* osmium (Os) (P63/mmc), vacancy-mediated Au diffusion, substituting for Os, as a complex with a vacant Os site: r2SCAN meta-GGA (remark: this method missed its lab check on differences between solutes) diffusion activation energy at the equilibrium vacancy concentration 5.84 eV, extrinsic diffusion activation energy (fixed vacancy concentration) 2.56 eV
* (CH3)3CNH2 on F/Rh(111) at an F precoverage of 9.9 atoms/nm², supercell area of 1.01 nm²: r²SCAN+rVV10//rev-vdW-DF2 (remark: the same calculation in rev-vdW-DF2 missed its lab check on clean surfaces; the slab's lower magnetic state isn't used) E_ad (negative = bound) -2.66 eV, ΔE_ads relative to the clean surface (positive = weaker adsorption) -0.99 eV
* ZrSiO4 (I41/amd), Pb on Zr's site: HSE06 hybrid DFT (remark: a further charge may be stable) lowest stable charge state -2 e
* Ir substituting for one Mo atom at a depth of 1.7 Å in Si-terminated hexagonal MoSi2(10-11): rev-vdW-DF2 (remark: this method missed its lab check on pure metals) Ir-for-Mo substitution energy vs. solid iridium and molybdenum 0.06 eV, energy of the impurity at this site relative to the same kind of site 4.6 Å deep (negative means more stable here) -0.56 eV
* Zn→Al substitution (Zn in place of Al) at the Σ3 (111)[1-10] symmetric tilt GB in CsCl-structure NiAl, A = 0.57 nm² per solute: RPBE (remark: not checked against measurements) solute binding energy at the most stable site relative to a substitutional site in bulk NiAl, negative if bound 0.03 eV
* CH3NH(ads) → CH2NH(ads) + H(ads) on HfSi(210) (Si termination, b < c < a setting): RPBE//rev-vdW-DF2 activation barrier relative to the adsorbed reactant 1.03 eV
* 4H-SiC (P63mc), Fe on Si's site, 4H polytype, hexagonal (h) Si site, charge +1, 1 unpaired electron: r²SCAN + T-matrix (remark: not checked against measurements; the defect's scattering is probably a little low; a charged defect's resonance can depend on the cell's size; leaves out scattering by the defect's spin or reorientation) lowest frequency of resonant phonon scattering, identified from phase shifts, sharp or broad 6.5 THz
* silicon (space group Fd-3m) substitutionally doped with titanium to 3.9×10²⁰ atoms/cm³ (0.781 atomic percent), periodic dopants in charge state q = 0, undoped lattice parameters from r2SCAN, w/o SOC: LAK on r²SCAN geometries (remark: not checked against measurements) computed E_g (undoped host) 1.136 eV, computed E_g between filled and empty bands (doped supercell, sampled k-points) 1.040 eV
* wurtzite CdS (P63mc) with Al on 6.25% of the Cd sites (1.2×10²¹ cm⁻³), periodic array of neutral dopants, at the undoped r2SCAN+rVV10 lattice, no spin-orbit coupling: LAK on r²SCAN geometries (remark: the same calculation in HSE06 missed its lab check) computed shift in band-gap energy when the undoped host is given as many electrons, balanced by a uniform positive background charge -0.003 eV, blue shift of the absorption edge of the undoped host at the same electron concentration in jellium 1.518 eV, optical mass m_opt with the donors replaced by host atoms and jellium at the same free-electron count 0.509 m₀, unscreened plasma frequency of the undoped host with the same number of electrons in a jellium background 1.84 eV
* P21/c Hf0.5Zr0.5O2 with 12.5% of the cations replaced by Gd, charge-balanced by O vacancies at 3.12% site concentration, film constrained in plane to the (001) net of the polar phase, biaxially strained by -2%, own lowest-energy orientation, alloy modeled by one Hf14Zr14Gd4O62 SQS: HSE06 on r²SCAN+rVV10 geometries (remark: not checked against measurements; 4f levels left out) highest occupied energy level vs. that of the ferroelectric Pca2_1 film, aligned on the anions -0.09 eV, CBO with respect to the polar Pca21 film, aligned at the anions -0.19 eV
* CH3CH2CCH on the mixed cobalt/silicon-terminated CoSi2 (110) surface: rev-vdW-DF2 ΔZPE of adsorption 0.07 eV, Bader charge on the adsorbate (net) -1.45 e, ΔWF on adsorption, 1.21 nm² per adsorbate -0.37 eV, maximum harmonic vibrational wavenumber of the adsorbate 3012 cm^-1
* molybdenum monocarbide (MoC) (P-6m2), vacancy-mediated Ge diffusion, substituting for C, as a complex with a vacant C site: RPBE on r²SCAN geometries (remark: the same calculation in r2SCAN missed its lab check) extrinsic diffusion activation energy (fixed vacancy concentration) 2.37 eV
* alpha-germanium, Cr substitutional, at the measured lattice, charge 0, spin 1, about Td symmetry, nucleus: Cr with 4 Ge at 2.47 to 2.48 Å, part of the defect and with the most spin: HSE06 hybrid DFT (remark: transition-metal guests' couplings missed their lab check; may be spin-contaminated; the orbital term is left out, and may be large) smallest-magnitude principal HFCC A_ii(⁵³Cr) 12.6 MHz, middle ⁵³Cr hyperfine tensor eigenvalue (ordered by absolute value) 12.6 MHz, ⁵³Cr principal hyperfine coupling constant (largest in magnitude) 12.6 MHz, core spin-polarisation contribution to the ⁵³Cr Fermi contact term 98.5 MHz
* wurtzite zinc(II) oxide (P63mc), Ag-N pair (Ag_Zn–N_O), charge 0, spin 1, about C1 symmetry, nucleus: O with 3 Zn at 1.94 to 1.95 Å and 1 Ag at 2.23 Å, 3.46 Å from the atom with the most spin: HSE06 hybrid DFT (remark: the ground state is unsure) ¹⁷O A_iso -7.40 MHz, axial component of the ¹⁷O hyperfine tensor, (A∥ − A_iso)/2 -4.69 MHz, ¹⁷O nuclear quadrupole coupling e²Qq/h 0.88 MHz, EFG asymmetry parameter η 0.43, Voronoi spin population of the atom 0.063 electrons, s-projected spin magnetization within the atom's PAW sphere 0.002 electrons
* alpha-Al2O3 (R-3c), Cl on O's site next to Y on Al's site, charge +2, spin 1/2, about C1 symmetry, nucleus: Cl with 3 Al at 2.15 to 2.25 Å and 1 Y at 2.55 Å, part of the defect, 6.12 Å from the atom with the most spin: HSE06 hybrid DFT (remark: the sign means little, as η is near 1) ³⁵Cl NQCC 13.9 MHz, EFG asymmetry parameter η 0.98
* adsorbate-free hexagonal La2O3(0001), surface O atom (bonded to 3 La, and to Hf of the adsorbate; 0.2 Å above the adsorbate-free surface's top heavy atom) beside intact adsorbed Hf(NMe2)4, at a coverage of 0.83/nm²: PBEsol ΔSCF on r²SCAN+rVV10 geometries (remark: its lab check passed, but had no case like this; the substrate's O line converged slowly; a little less sure, as it converged slowly) O 1s CLS relative to the substrate component 0.55 eV
* Fe_Pd in a penta-PdSe2 single layer without substrate: HSE06 hybrid DFT (remark: such sites, shapes and spins missed their lab check) N_↑ − N_↓ (q = +1) 3 μ_B, nearest-neighbor distance of the Fe atom (to Se) in the +1 charge state 2.45 Å, Bader charge of the Fe atom in charge state +1 0.97 e, N_↑ − N_↓ (q = 0) 4 μ_B, nearest-neighbor distance of the Fe atom (to Se) in the 0 charge state 2.55 Å, Bader charge of the Fe atom in charge state 0 1.02 e
* reaction Ru(MeCp)2* → Ru(MeCp)* + (MeCp)* on Ru(0001) precovered with 7.5 O per nm², supercell area of 1.59 nm²: r²SCAN+rVV10//rev-vdW-DF2 (remark: the same calculation in rev-vdW-DF2 missed its lab check on clean surfaces' barriers; the clean surface was searched harder than the layer; DFT didn't follow the whole path; the clean surface's value is doubtful) transition-state destabilisation relative to the clean surface, both energies referenced to the gas (positive = less stable) 0.67 eV
* amorphous InGaZnO4 quenched at 3 K/ps, O atom (bonded to 2 In, 1 Ga and 1 Zn at 1.86 to 2.30 Å), quenched sample no. 6, free of defects: r²SCAN with semicore states (remark: such values missed their lab check; a learned potential made the glass) ¹⁷O quadrupole coupling C_Q (eQV_zz/h) -3.10 MHz
* aqueous-phase H2SO5 oxidation of the SiHF2-SiH3 cluster model of Si at its Si-Si bond, 3 extra explicit H2O, preassociated etchant at 1 mol/L, multistep oxidation: r²SCAN-D4/SMD//B3LYP-D4 (remark: this method missed its lab check) ΔG‡ at 25 °C (maximum rise in G from the reactants or any prior minimum) 39.0 kJ mol⁻¹, log10 of the per-bond transition state theory rate in s⁻¹ at 25 °C with 1 M preformed etchant complex 6.0
* anatase TiO2 co-doped with 1 Lu on Ti and 1 F on O sites per 16 formula units, configuration: lowest-energy found, stress: none, space group: Pm: r²SCAN+rVV10 (remark: not checked against measurements) mean bond distance around Ti 1.942 Å, minimum bond length around Ti 1.848 Å, ECN of Ti 5.9, maximum displacement d_max of Ti from its ideal site 0.15 Å, mean bond distance around Lu 2.139 Å, minimum bond length around Lu 2.071 Å
* rock-salt zirconium mononitride, vacancy-mediated Pd diffusion on the Zr sublattice, path: the lowest for long-range travel: GGA-PBEsol (remark: a rival form or path lies close; not checked against measurements) migration volume (positive if pressure raises the barrier) 4.0 Å³, biaxial strain sensitivity of the activation energy for migration, (001) plane, tension positive, signed minimum over orientations -152 meV/%, biaxial strain sensitivity of the activation energy for migration, (001) plane, tension positive, signed maximum over orientations -88 meV/%, minimum strain derivative of the migration barrier over orientations, uniaxial stress along [100] (tensile strain positive) -64 meV/%, maximum strain derivative of the migration barrier over orientations, uniaxial stress along [100] (tensile strain positive) -10 meV/%
* wurtzite gallium(III) nitride (P63mc), Li-Be pair (Li_Ga–Be_i), spin state with total moment 1 μB for defect charge +1 and 0 μB for defect charge 0: HISS (remark: it has rearranged away from the named sites; the same atoms are lower as another defect; this method missed its lab check) trap level E_t − E_v (+1/0) 0.61 eV, donor ionization energy (+1/0) 3.45 eV
* near-interface As vacancy at Al2O3 on As-terminated In0.5Ga0.5As(001), interface 1 (Al2O3 on the upper As-terminated (001) face of In0.5Ga0.5As), 3.8 Å into In0.5Ga0.5As, bonded to 2 Ga + 2 In: HISS (remark: one site in one model; a metastable level in HSE06; includes a wider rearrangement of the stack; not converged with the cell's size; the same calculation in HSE06 missed its lab check) 0/-1 trap level above the In0.5Ga0.5As valence band edge 0.56 eV
* the reaction Al(CH3)2Cl* → Al(CH3)2* + Cl* on Al/Sc-terminated Al3Sc(111) precovered with 8.6 CH3 per nm², 1.16 nm² cell: RPBE//rev-vdW-DF2 (remark: the reactant is unbound in this method, so this means little) activation barrier relative to the adsorbed reactant 2.04 eV
* Ga7AlAs8 (F-43m), Nb on Ga's site, an ordered alloy, on the 4a site with 4 As neighbours at a mean 2.46 Å: HSE06 hybrid DFT max. stable charge state q 1 e, lowest stable charge state 0.00 e
* CH2CCH(ads) → CH2CC(ads) + H(ads) on Al/Cu-terminated η2-CuAl(001) in the b < c < a axis setting: optB88-vdW//rev-vdW-DF2 (remark: the same calculation in rev-vdW-DF2 missed its lab check) activation barrier relative to the adsorbed reactant 1.26 eV
* an extra C atom in amorphous Ta4N5, in one cell, at the highest saddle of the easiest endless path, with nearby atoms N 1.50, Ta 2.02, Ta 2.06, Ta 2.37 Å away, without zero-point energy: PBEsol on rescaled r²SCAN geometries (remark: not checked against measurements; a most stable site has a host atom moved to another place, and a lower one may have been missed; an unconverged hop may be higher; for H in metallic glasses such barriers are mostly above the measured ones; a learned potential made the glass) diffusion activation energy 3.81 eV
* oxidative attack of peracetic acid on the Ge–Si bond of Ge(OH)3–SiH3 (a cluster mimicking SiGe) in aqueous medium, with 3 more explicit water molecules and 1 mol dm⁻³ etchant, oxidation in more than one step, not the most favourable route found: LC-ωPBE-D3(BJ)/SMD//B3LYP-D4 (remark: this method missed its lab check; ωB97M-V's barriers for Ge and SiGe are far above those from measured etch rates) ΔG‡ at 25 °C (maximum rise in G from the reactants or any prior minimum) 81.6 kJ mol⁻¹
* non-crystalline In–Ga–Zn oxide with [In]:[Ga]:[Zn] = 4:1:1, O atom (neighbours Ga at 1.82 Å (which has 4 O), In at 2.10 Å (4 O), In at 2.14 Å (5 O); 2.39 Å from the defect) at an O vacancy (charge 0; the missing O was bonded to 2 In and 1 Ga; nearest metals Ga at 1.6 Å, In at 1.8 Å, In at 2.5 Å, In at 3.3 Å and In at 3.5 Å): r2SCAN meta-GGA (remark: not checked against measurements; a learned potential made the glass; with the core hole its sign may differ) O 1s binding energy shift in the initial-state approximation, relative to the O mean in the pristine film 0.30 eV, initial-state O 1s core-level binding energy shift relative to the same atom in the defect-free structure 0.39 eV
* H/Si(100)-(2×1) at 1 ML coverage (one H on each dimerized Si), band of the B-B stretch of BH2 bonded to B (mixed with the skeletal bend at Si bonded to B and three Si; one mode per cell) at the reacting site after the step Si-H* + B2H6 → Si-B2H5* + H2, 1.2 nm² surface cell: GGA-PBEsol (remark: the product may have lower forms) band position (harmonic approximation) 817 cm^-1
* cubic boron arsenide (F-43m), Bi on the B site, net charge 0 e: r2SCAN meta-GGA (remark: such values missed their lab check, which had only other elements; one k-point can split like atoms by about 0.3 eV) initial-state B 1s core-level binding-energy shift relative to the perfect crystal, averaged over 3 atoms 3.4 Å from the defect center 0.13 eV, initial-state B 1s core-level binding-energy shift relative to the perfect crystal, averaged over 6 atoms 3.5 Å from the defect center 0.11 eV, initial-state B 1s core-level binding-energy shift relative to the perfect crystal, averaged over 3 atoms 3.6 Å from the defect center 0.17 eV